Formula  Symmetry  System  Method  Remark  Directionally averaged hole effective mass (harmonic mean) [mₑ]
K2S2O4ClF  Pm  -3% uniaxial strain along [100]  GGA-PBEsol  doubtful  0.535